| formula | symmetry | case | method | atomic volume [Å^3/atom] |
|---|---|---|---|---|
| Zn4SiN4 | #63 | - | r2SCAN | 10.8 |
| Mg2CaSe3 | #139 | - | r2SCAN+rVV10 | 22.3 |
| ZnY2SrO5 | #194 | - | r2SCAN | 16.0 |
| Ta2SrS6 | #162 | no spin | r2SCAN | 24.9 |
| Y2RuO6 | P-3m1 | - | r2SCAN | 11.8 |
| OsZrB2 | #62 | - | r2SCAN | 11.6 |
| ZrCu2O4 | #166 | - | r2SCAN | 12.6 |
| GeSi3 | C2/m | - | r2SCAN | 20.7 |